DFT results

Compound; Symmetry; Case; Method; Remark; Result
hydroxylated (1̄11)-oriented monoclinic HfO₂ surface with 2.3 × 10¹⁴ terminal and 2.3 × 10¹⁴ bridging OH per cm²; -; band of the O-H stretch of OH bonded to Hf (one mode per cell) at the reacting site before the step O-H* + RuCp2 → O-Ru(C5H5)* + CpH, 1.3 nm² cell; DFT (PBEsol); "not checked against measurements; rough, from few k-points"; IR band intensity per simulation cell (sum over both field directions parallel to the surface) 8.7 km/mol
gallium zinc oxide (amorphous, 2 Ga per 1 Zn); -; Ga atom (bonded to 4 O at 1.83 to 1.88 Å) (the higher in coupling of 2 such), defect-free, quenched sample 8; LAK on r2SCAN geometries; "such values missed their lab check; a learned potential made the glass"; ⁷¹Ga quadrupolar coupling constant C_Q 14.9 MHz
a free-standing (011) film of 8 cation layers cut from polar orthorhombic (Pca21) Hf0.5Zr0.5O2; -; polar axis c, Hf and Zr in alternate planes, with 2 × (OH⁻ added on the positive face and H⁺ added on the negative face) per 37 Å² cell; one-shot HSE06 on r2SCAN+rVV10 orbitals and geometries; "not checked against measurements; the bare film is only metastable; it may have no barrier to the lower form; sensitive to the arrangement of H; only metastable"; change in ionization potential relative to the bare film (from the bulk VBM, averaged over both surfaces) -0.56 eV
H-covered Ge(111) with one adatom bound to each topmost Ge; -; etch step (*Ge)GeHCl2 + HCl(g) → *GeH + GeHCl3(g) (HCl breaking the last Ge-Ge back bond), 1.25 nm² cell; HSE06-D3(BJ)//r2SCAN+rVV10; its k-points omit Γ, so the gap may be too wide; "theoretical pre-reaction bandgap of the thin slab with surface states 1.82 eV; slab HOMO energy vs. vacuum before the reaction step -5.32 eV; LUMO level of the slab before the etch step (E_vac = 0) -3.50 eV; theoretical band gap of the thin slab at the transition state, including surface states 1.63 eV; theoretical gap between the highest occupied and lowest unoccupied levels of the thin slab, surface states included, after the step and loss of any gaseous product 1.82 eV; vacuum-aligned highest occupied level of the product slab, free of gaseous products -4.87 eV"
diamond(111), with one H on each top C atom; -; recoil ejection of C from the surface, kick along the outward normal to the C atom, which has 4 C-C bonds to the surface and lies 1.59 Å below the highest atom, 0.88 nm² cell at 0 K; r2SCAN molecular dynamics; "this method missed its lab check on differences between elements' cohesive energies; from the kinematics of one elastic head-on hit from behind, so not a sputtering threshold"; "min. He ion impact energy for threshold recoil 33.3 eV; min. Ne ion impact energy for threshold recoil 26.7 eV; min. Ar ion impact energy for threshold recoil 35.2 eV; min. Kr ion impact energy for threshold recoil 57.0 eV; min. Xe ion impact energy for threshold recoil 81.4 eV; minimum electron kinetic energy needed to reach the recoil threshold 122 keV"
amorphous In-Ga-Zn oxide (In:Ga:Zn = 4:1:1); -; "O atom (bonded to 2 In, 1 Ga and 1 Zn; 2.97 Å from the defect) at an O vacancy with one H 3.2 Å away (charge -1; as H on metal; the missing O was bonded to 2 In, 1 Ga and 1 Zn; the metals nearest to the vacant site are Ga at 1.5 Å, In at 1.9 Å, In at 2.1 Å, Ga at 3.7 Å and In at 3.8 Å)"; DFT (r2SCAN); "such values missed their lab check; a learned potential made the glass; it may ionize in a larger cell; metals trap two of the electrons, and in HSE06 such forms are almost never as stable as charge +1; includes a lasting rearrangement of the glass"; "¹⁷O quadrupolar coupling constant C_Q -2.49 MHz; asymmetry parameter η of the electric field gradient tensor 0.63"
(101) face of α-cristobalite (SiO₂) bearing 4.9 single silanols (≡Si–OH) per square nanometre; -; "reaction Si-O-H* + Ti(OMe)4 → Si-O-Ti(OMe)3* + MeOH (next cycle's ligand exchange; following O-H* + SiCl4 → O-SiCl3* + HCl and then O-SiCl3* + H2O → O-SiCl2(OH)* + HCl and then O-SiCl2(OH)* + H2O → O-SiCl(OH)2* + HCl and then O-SiCl(OH)2* + H2O → O-Si(OH)3* + HCl; the grafted Si is bonded to one O of the surface), 1.63 nm² cell"; HSE06-D3(BJ)//r2SCAN+rVV10 with a ωB97M-V cluster correction; r2SCAN+rVV10 missed its lab check on barriers; "E(TS) − E(adsorbed reactants) 0.28 eV; E_TS relative to the separated reactants -0.92 eV; E_a,rev (from adsorbed products) 0.53 eV; overall barrier E_b (biggest climb from any state to a downstream state, up to and including desorption) 0.75 eV"
Ir(111)-(2×2) with 0.25 ML of O in fcc sites; -; "C atom (bonded to O and Co; one of 2 alike) of intact adsorbed Co(CO)3(NO), coverage 0.98 per nm²"; PBEsol ΔSCF on r2SCAN+rVV10 geometries; "not checked against measurements; partly dissociated, with a bond stretched by over 18%; at best metastable, as a reacted form is lower"; C 1s CLS with the bare substrate's work function added, vs. gaseous Co(CO)₃(NO) (C site bonded to O and Co) -2.04 eV
zinc-blende AlAs; F-43m; O on As's site next to Si on Al's site, in its lowest form at each charge; DD-r2SCAN; not checked against measurements; "algebraically smallest eigenvalue of P_ij, the elastic dipole tensor, in the 0 charge state (positive if the crystal expands) -19.4 eV; second-largest principal component of the elastic dipole tensor for charge state 0 (positive if the defect expands the lattice) -19.4 eV; elastic dipole tensor, max. principal value (q = 0, > 0 for expansion) 0.1 eV"
cleavage of the ring–SiCl₃ bond in cyclo[CH(SiCl₃)CHCHCHCH]*, giving (Cp)* and SiCl₃*, on the (131) face of the C54 phase of TiSi₂ terminated by Si/Ti (axes a < b < c); -; -; harmonic transition-state theory on r2SCAN+rVV10//rev-vdW-DF2; the same calculation in rev-vdW-DF2 missed its lab check on barriers; "log10 k_f(200 °C) in s⁻¹ 7.4; log10 k_f(300 °C) in s⁻¹ 8.5; log10 k_f(400 °C) in s⁻¹ 9.3; log10 of the reverse reaction rate per site in s⁻¹ at unit coverages and 300 °C -10.5; log10 of the reaction probability per incident gas molecule at 300 °C 0.0"
lanthanum-doped ZrO₂ in the polar Pca2_1 phase, La on 6.25% of cation sites with compensating V_O on 1.56% of O sites; -; clamped to the polar phase's (111) plane at -1% biaxial strain, in its own lowest orientation, one quasi-random Zr30La2O63 cell; HSE06 on r2SCAN+rVV10 geometries; not checked against measurements; film energy relative to the polar orthorhombic phase (Pca2_1) film 0.0 meV per formula unit
rearranged a-Si₃N₄ slab with NH₂ and NH species; -; one impact of a neutral 25 eV H atom, incident along the normal, on a line that passes 1.12 Å from N 4.2 Å below the top and 0.41 Å from Si 5.2 Å below the top, slab at 0 K, depths below the host's highest atom, negative above it; r2SCAN molecular dynamics; "one trajectory, not a mean; a learned potential made the glass"; "kinetic energy (KE) of the substrate atoms at a simulation time of 33.6 fs 1.27 eV; kinetic energy (KE) of the substrate atoms at a simulation time of 74 fs 1.26 eV"
W substituting for Al at the coincidence interface of RuAl(110) with Si-terminated 3C-SiC(111); -; one solute atom per 1.64 nm², matched at 13:20 surface cells, rotated by 16.1°, SiC strained by 0.8% and -1.3%; DFT (r2SCAN); "not checked against measurements; an idealized interface, with no sites tried inside the SiC; the host has moments that may be an artifact"; solute binding energy at the most stable site relative to a substitutional site in bulk RuAl, negative if bound 0.15 eV
free-standing pentagonal PdSe₂ ML with Si on one Se site; -; -; hybrid DFT (HSE06); "a hybrid suits the metal reservoir poorly; a lower bound, as the guest's own compounds aren't counted; not checked against measurements"; "energy of formation when neutral, selenium-rich, taking silicon from its diamond-structure crystal 0.68 eV; energy of formation when neutral, palladium-rich, taking silicon from its diamond-structure crystal 0.03 eV"
surface Rh(C₂H₄)₂ splitting into Rh(C₂H₄) and C₂H₄, all adsorbed, on Al/Rh-terminated RhAl(110) precovered with 4.0 Al(CH₃) per nm²; -; 1.01 nm² cell; rev-vdW-DF2; "this method missed its lab check on clean surfaces' barriers; an adsorbed state may be short-lived"; activation barrier relative to the adsorbed reactant 0.70 eV
aqueous oxidation of the Si-H bond of Si(OSiH3)2(SiH3)-H (a cluster model of silicon's native oxide) by H2O2 with F⁻; -; 3 further explicit waters, etchant at 1 mol/L, its parts already together, multistep oxidation; LC-ωPBE-D3(BJ)/SMD//B3LYP-D4; "this method missed its lab check; the change with temperature is unreliable"; log10 of the pseudo-first-order Eyring rate constant per bond in s⁻¹ at 80 °C and 1 mol/L preassociated etchant -4.8
Co; P6₃/mmc, hexagonal; free-standing (0001) slab, 1.19 nm thick,, 6 atomic layers, with 9.6 H atoms/nm² adsorbed in an ordered layer on the top face, 300 K, current along [1-100]; r2SCAN on rescaled PBEsol geometries; not checked against measurements; "ballistic Landauer conductance per width 14.6 G₀/nm; ballistic Landauer conductance per cross-sectional area G/A 0.945 ×10¹⁵ S/m²; conductance per unit cross section relative to bulk in the ballistic limit 0.918; σ/σ_bulk in the constant relaxation time approximation with τ = τ_bulk 0.865; majority-spin fraction of the ballistic conductance 52 %"
amorphous oxide with a metal composition of In:Ga:Zn = 3:2:1; -; "Ga atom (bonded to 4 O; 3.92 Å from the defect) at interstitial H (charge -1; as a hydroxyl; nearest metals Ga at 2.3 Å, Ga at 2.6 Å, Zn at 2.6 Å, Ga at 2.7 Å and In at 2.9 Å)"; HSE06 on r2SCAN geometries; "such values missed their lab check; a learned potential made the glass; it may ionize in a larger cell; metals trap two of the electrons, and in HSE06 such forms are almost never as stable as charge +1"; ⁷¹Ga quadrupolar coupling constant C_Q -22.0 MHz
clean (111) face of In₂O₃ in the bixbyite structure; -; etch step SOCl2(g) → Cl (on 2 In) + SOCl (on 1 In and 1 O), with the surface's In-O parted (SOCl2 breaking its S-Cl bond), 1.78 nm² cell; r2SCAN+rVV10; not checked against measurements; "ΔE_ads prior to reaction (< 0 when bound) -1.06 eV; ΔE_rxn from isolated reactants to product -2.95 eV"
(CH₃)₃CNH₂* → CH₃C(CH₂)(CH₃)NH₂* + H* on Mo(110) precovered with 10.7 NH/nm²; -; 1.12 nm² cell; RPBE//rev-vdW-DF2; -; "energy of the activated complex relative to the reactant in the gas phase 2.15 eV; TS energy shift, covered minus clean surface, gas-referenced 1.65 eV"
intermetallic Al₃Sc; Pm3̄m, cubic; random substitution of aluminum by chlorine, 12.0 per 100 lattice sites, or 16% of the Al sites, atoms at rest, averaged over directions; LDA + Kubo-Greenwood on PBEsol geometries; many defects may have changed form on relaxing; "ρ_0 149 μΩ·cm; ρ_res/c (c = defect concentration) 12 μΩ cm per % of sites"
silicon (100) surface in the 2×1 reconstruction with one bromine atom at each end of every dimer; -; etch step (*Si)2(*SiBr)SiBr + NH3(g) → (*Si)2(*SiBr)Si(NH2) + HBr(g) (NH3 replacing Br), 1.18 nm² cell; transition-state theory on HSE06-D3(BJ)//r2SCAN+rVV10; "r2SCAN+rVV10 missed its lab check on barriers; the products lie above the transition state"; "base-10 logarithm of the reaction rate in s⁻¹ per unoccupied site, starting from the gaseous reactant at 1 Torr and 25 °C -2.5; base-10 logarithm of the reaction rate in s⁻¹ per unoccupied site, starting from the gaseous reactant at 1 Torr and 250 °C -0.5; base-10 logarithm of the reaction rate in s⁻¹ per unoccupied site, starting from the gaseous reactant at 1 Torr and 600 °C 0.8; log₁₀[k(25 °C)/s⁻¹] for reaction from the adsorbed complex 3.4; log₁₀[k(250 °C)/s⁻¹] for reaction from the adsorbed complex 6.3"
amorphous silicon nitride with excess silicon and 13 at.% incorporated H (SiN:H, simulated as Si₅₂N₅₆H₁₆); -; reaction Si-Si + NH3 → Si-NH2 + H-Si of one molecule with one Si-Si bond, at one 2.37 Å bond picked for a low product, with the attacked Si bonded to 3 N and 1 Si, and the leaving Si to 3 N and 1 Si at angles of 98°, 98° and 117° to the bond, at the transition state; r2SCAN+rVV10; "the glass is a bond-switching model; other bonds change too"; "imag. freq. (rest of host fixed) 1434 cm⁻¹; distance between the attacked and leaving Si atoms 2.61 Å; Si–N_mol distance at the attacked Si 2.38 Å; distance between the N of the molecule and the transferred H 1.44 Å; internuclear distance r from the migrating H to the leaving-group Si 2.10 Å"
Pd segregant at the Ta-terminated Mo(110)/WC-type TaN(0001) coincidence interface; -; one solute atom per 1.05 nm², matched at 15:14 surface cells, rotated by 0.4°, TaN strained by 1.4% and -0.7%; DFT (PBEsol); "the same calculation in r2SCAN missed its lab check; an idealized interface, with no sites tried inside the TaN"; Δ(2γ_int) per solute atom in the Rice-Wang model, solute on the Mo fracture surface (negative = embrittling) -0.50 eV
indium zinc oxide (amorphous, 2 In per 1 Zn); -; "In atom (neighbours O at 2.11, 2.13, 2.21, 2.25, 2.28 and 2.28 Å; nearest metal In at 3.26 Å; 2.57 Å from the defect) at interstitial H (charge +1; as a hydroxyl; nearest metals Zn at 2.5 Å, In at 2.6 Å, In at 2.6 Å, Zn at 2.7 Å and In at 2.8 Å)"; DFT (r2SCAN); "such values missed their lab check, which had only other elements; a learned potential made the glass"; "QCC C_Q for In-115 123 MHz; asymmetry parameter η of the electric field gradient tensor 0.32"
layered hexagonal (held flat) GaN with Be on 12.5% of the cation sites and Sn on 12.5% of the cation sites; -; stress-free, one quasi-random Ga36Be6Sn6N48 cell; r2SCAN+rVV10; not checked against measurements; relative energy with respect to the wurtzite phase 412.3 meV per formula unit
*CH₃NCH → *CH₃N + *CH on the Al-terminated (101̄1) facet of Ni₂Al₃; -; -; optB88-vdW//rev-vdW-DF2; the same calculation in rev-vdW-DF2 missed its lab check; activation barrier relative to the adsorbed reactant 1.51 eV
SiCl* on Mo₃Si(110) (Si-terminated) with 4.4 Cl per nm² pre-adsorbed; -; 1.35 nm² cell; RPBE//rev-vdW-DF2; the same calculation in rev-vdW-DF2 missed its lab check on clean surfaces; "formation energy w.r.t. SiH₄(g) + HCl(g) + H₂(g) -1.17 eV; ΔΔE_ads vs. clean surface (positive = weaker binding) -0.08 eV"
amorphous InGaZnO₄ cooled from the melt at 3 K/ps; -; O atom (neighbours Zn at 1.87 Å (which has 4 O), Ga at 1.93 Å (5 O), In at 2.09 Å (5 O)), defect-free, quenched sample 5, 1 eV broadening, energy scale calibrated to ZnO's measured peak; r2SCAN with half a core hole; "not checked against measurements; a learned potential made the glass"; "oxygen K-edge photoabsorption cross section at peak 1 of 3 0.93 Mb; O K-edge XAS peak cross-section (peak 2 of 3) 1.03 Mb; O K-edge XANES peak cross-section (peak 3 of 3) 0.56 Mb"
monolayer MoSe2; -; etch step ClF3(g) → ClF2 (near the surface, with no covalent bond to it) + F (on 1 Se), where the ClF2 is held as an anion (ClF3 breaking its Cl-F bond), 1.51 nm² cell; r2SCAN+rVV10; not checked against measurements; "ΔE_ads prior to reaction (< 0 when bound) -0.43 eV; ΔE_rxn from isolated reactants to product -0.90 eV"
tantalum nitride (Ta₅N₆); P6₃/mcm, hexagonal; hydrogen hopping between interstitial positions, no tunneling, in the fastest direction, along [001], under 1 bar of H2, as if the solution stayed dilute and no compound formed; r2SCAN+rVV10 + harmonic transition-state theory on rescaled r2SCAN geometries and vibrations; "not checked against measurements; the real crystal is probably full of vacancies, unlike this ideal one"; "log10 P (permeability in atoms/m/s, T = 100 °C) -12.8; log10 P (permeability in atoms/m/s, T = 400 °C) 1.5; log10 P (permeability in atoms/m/s, T = 800 °C) 8.2"
bilayer of GaSe-type Ga2SeTe (Te-Ga-Ga-Se from the bottom) on ZrSe2 in AbC AbbA stacking; -; sites lettered from the bottom, anions in capitals, strained to a common lattice; rev-vdW-DF2; "not checked against measurements; rough, as the gap is nearly or fully closed"; "valence band edge E_v relative to the vacuum above the top surface -5.305 eV; CBM vs. vacuum (top surface) -5.305 eV"